Simulation summary

Crystal  Space group  Functional  Interband ε2 averaged over 800–2500 nm
Pd7ZnAs2  I4/mmm  r2SCAN  35
Hf2ZrNi2AuZn3  Amm2  r2SCAN  29
V2Mo2C3  C2/m  r2SCAN  47
Hf2PtZn  Amm2  r2SCAN  36
TaCoSi  P21/m  r2SCAN  31
Zr10AlSnSb4  I422  r2SCAN  35
Sr4Pt3Au  Pmm2  r2SCAN  11
PtTe  R-3m  r2SCAN+rVV10  19
MgFe6Sn6  P6/mmm  r2SCAN  40
CaY2Sb2  P4/mbm  r2SCAN+rVV10  17
Ta6Mo5Ga  Immm  r2SCAN  51
Ca2Ir12Si7  P-6  r2SCAN  37
TaCu4Au5  P4/mmm  r2SCAN  46
La4Pd3Te8  P-4m2  r2SCAN+rVV10  5.8
Zr8Bi2S  C2/m  r2SCAN  34
Hf2Ru5B2Sb  P4/mbm  r2SCAN  13
NdRuSi  P4/nmm  r2SCAN  22
Mg2NbGa4  I4/mmm  r2SCAN  27
Co4InGe6  I-42m  r2SCAN  22
CaMg4Pd5  P4/mmm  r2SCAN  27
CaYCuSi3  Fmmm  r2SCAN  14
LaPd3PtB  P6/mmm  r2SCAN  31
Rh3Ir2Pt3  Immm  r2SCAN  74
MnFe2PtN  P4/mmm  r2SCAN  27
Pt9In2Sb  P4/mmm  r2SCAN  31
Ni3PdZn4  R-3m  r2SCAN  20
NpSi  Pnma  r2SCAN  23
SnTe2Se  Cmcm  r2SCAN+rVV10  35
SrRhZn  P4/nmm  r2SCAN  17
PdPt8Cu2  C2/m  r2SCAN  93
La2TaPt4Ge3  P-4m2  r2SCAN  22
YZnSi  I41md  r2SCAN  16